DFT results

an O vacancy near the interface of amorphous La2O3 on amorphous SiO2, 4.0 Å into the amorphous La2O3 from interface 2, at a site bonded to 4 La
functional: HISS
remark: one site in one model; the glass itself may hold the carrier; the same calculation in HSE06 missed its lab check
transition level above valence band of amorphous La2O3 (0/-1): 4.86 eV